## Al4TiO8 (space group #12)
derived from r²SCAN and from AFQMC on cohesion (with the RPA's size correction) results
AFQMC cohesive energy density: 0.634 eV/Å³